DFT-r2SCAN gives CuZr5Sb3 (space group P6_3/mcm) an ε1 at 633 nm of 4.2 and an absorptive part ε2 of the complex permittivity for 633 nm light of 19.
DFT-r2SCAN gives Ga2Mg3Ba (space group C2/m) a shear modulus of elasticity of 24.3 GPa, a Young's modulus of 60.3 GPa, a Poisson's coefficient ν of 0.24, a density ρ of 3.78 g cm⁻³, an inverse volume compressibility of 39.3 GPa and a universal elastic anisotropy (AU) of 0.79.
r2SCAN+rVV10 shifted to the HSE06 gap predicts that Ca4SbTe2I (space group I4/mmm) has a n⊥c (λ = 589 nm) of 2.89 and a refractive index n in the crystallographic c direction at λ = 589 nm of 2.96.
DFT-r2SCAN gives Cd4ScLi3 (space group P4/mmm) a CIELAB lightness L* of 83, an a* (CIELAB colour) of 2, a yellowness (b*) of -5 and a colour coordinate C* (CIELAB) of 5.
DFT-r2SCAN predicts that AgRhS2O8 (space group C2/m) has an effective hole mass parallel to b of 1.4 m0, an effective mass of holes at 4° to the c-axis of 2.0 m0 and a hole effective mass at 4 degrees from the direction perpendicular to the bc plane of 35 m0.
DFT-r2SCAN gives InPd5Te (space group P4/mmm) a N(EF) of 0.40 per eV per atom.
DFT-r2SCAN gives AuYBaSi3 (space group Fmmm) a Ba 5d projected DOS at the Fermi level (states/eV per Ba atom) of 0.75, an Y 4d projected DOS at the Fermi level (states/eV per Y atom) of 1.01, an Au 5d projected DOS at the Fermi level (states/eV per Au atom) of 0.067 and a Si 3p projected DOS at the Fermi level (states/eV per Si atom) of 0.20.
DFT-r2SCAN gives RbCsTeF6 (space group P3) a me*[001] of 1.5 m0.